Q: What does r2SCAN+U shifted to the HSE06 gap give for cobalt iron tin oxide (Co2FeSnO6) (space group R3)?
A: The direct absorption edge (α = 1 μm⁻¹) is 3.32 eV, the calculated absorption threshold measured from the band-gap energy is 0.31 eV, the direct absorption edge (α = 10 μm⁻¹) is 3.67 eV, the α_direct at λ = 589 nm is 0.00 per μm and the η_max of an ideal 0.5 μm thick solar cell (direct transitions only) is 1.9 %.

Task: estimate the r2SCAN shifted to the HSE06 gap result for magnesium gold oxide (MgAu2O4) (space group I4_1/a).
Answer: direct absorption edge (α = 1 μm⁻¹) 3.32 eV, calculated absorption threshold measured from the band-gap energy 0.37 eV, direct absorption edge (α = 10 μm⁻¹) 3.73 eV, α_direct at λ = 589 nm 0.00 per μm and η_max of an ideal 0.5 μm thick solar cell (direct transitions only) 2.6 %

Q: What does r2SCAN+rVV10 shifted to the HSE06 gap give for Br3O2Rb4 (space group C2/c)?
A: The direct absorption edge (α = 1 μm⁻¹) is 4.55 eV, the calculated absorption threshold measured from the band-gap energy is 1.73 eV, the direct absorption edge (α = 10 μm⁻¹) is 4.72 eV, the α_direct at λ = 589 nm is 0.00 per μm and the η_max of an ideal 0.5 μm thick solar cell (direct transitions only) is 0.6 %.

Task: estimate the r2SCAN+rVV10 shifted to the HSE06 gap result for C16H15AgN4O3S (space group P-1).
Answer: direct absorption edge (α = 1 μm⁻¹) 3.45 eV, calculated absorption threshold measured from the band-gap energy 0.08 eV, direct absorption edge (α = 10 μm⁻¹) 3.83 eV, α_direct at λ = 589 nm 0.00 per μm and η_max of an ideal 0.5 μm thick solar cell (direct transitions only) 1.4 %

Task: estimate the r2SCAN+rVV10 shifted to the HSE06 gap result for BrHIRb (space group Pm).
Answer: direct absorption edge (α = 1 μm⁻¹) 5.04 eV, calculated absorption threshold measured from the band-gap energy 0.20 eV, direct absorption edge (α = 10 μm⁻¹) 5.17 eV, α_direct at λ = 589 nm 0.00 per μm and η_max of an ideal 0.5 μm thick solar cell (direct transitions only) 0.0 %

Task: estimate the r2SCAN+rVV10 shifted to the HSE06 gap result for ordered Cs0.25Rb0.25K0.5I (space group P2/m).
Answer: direct absorption edge (α = 1 μm⁻¹) 4.95 eV, calculated absorption threshold measured from the band-gap energy 0.02 eV, direct absorption edge (α = 10 μm⁻¹) 5.70 eV, α_direct at λ = 589 nm 0.00 per μm and η_max of an ideal 0.5 μm thick solar cell (direct transitions only) 0.0 %

Q: What does r2SCAN shifted to the HSE06 gap give for yttrium bismuth oxide (YBi15O24) (space group Pm)?
A: The direct absorption edge (α = 1 μm⁻¹) is 2.97 eV, the calculated absorption threshold measured from the band-gap energy is 0.41 eV, the direct absorption edge (α = 10 μm⁻¹) is 3.89 eV, the α_direct at λ = 589 nm is 0.00 per μm and the η_max of an ideal 0.5 μm thick solar cell (direct transitions only) is 4.7 %.

Q: What does r2SCAN+rVV10 shifted to the HSE06 gap give for PbLa2Br8 (space group C2/m)?
A: The direct absorption edge (α = 1 μm⁻¹) is 3.99 eV, the calculated absorption threshold measured from the band-gap energy is 0.28 eV, the direct absorption edge (α = 10 μm⁻¹) is 4.16 eV, the α_direct at λ = 589 nm is 0.00 per μm and the η_max of an ideal 0.5 μm thick solar cell (direct transitions only) is 0.1 %.

Task: estimate the r2SCAN shifted to the HSE06 gap result for TiNbSbO6 (space group P-1).
Answer: direct absorption edge (α = 1 μm⁻¹) 3.47 eV, calculated absorption threshold measured from the band-gap energy 0.03 eV, direct absorption edge (α = 10 μm⁻¹) 3.95 eV, α_direct at λ = 589 nm 0.00 per μm and η_max of an ideal 0.5 μm thick solar cell (direct transitions only) 1.4 %

Task: estimate the r2SCAN shifted to the HSE06 gap result for FKO2Te (space group P2_1/c).
Answer: direct absorption edge (α = 1 μm⁻¹) 5.03 eV, calculated absorption threshold measured from the band-gap energy 0.01 eV, direct absorption edge (α = 10 μm⁻¹) 5.13 eV, α_direct at λ = 589 nm 0.00 per μm and η_max of an ideal 0.5 μm thick solar cell (direct transitions only) 0.0 %

Q: What does r2SCAN shifted to the HSE06 gap give for TaO(AsO4) (space group Pnma)?
A: The direct absorption edge (α = 1 μm⁻¹) is 4.79 eV, the calculated absorption threshold measured from the band-gap energy is 0.04 eV, the direct absorption edge (α = 10 μm⁻¹) is 5.67 eV, the α_direct at λ = 589 nm is 0.00 per μm and the η_max of an ideal 0.5 μm thick solar cell (direct transitions only) is 0.0 %.

Q: What does r2SCAN shifted to the HSE06 gap give for B2MgO6Po (space group R-3)?
A: The direct absorption edge (α = 1 μm⁻¹) is 5.33 eV, the calculated absorption threshold measured from the band-gap energy is 0.21 eV, the direct absorption edge (α = 10 μm⁻¹) is 5.33 eV, the α_direct at λ = 589 nm is 0.00 per μm and the η_max of an ideal 0.5 μm thick solar cell (direct transitions only) is 0.0 %.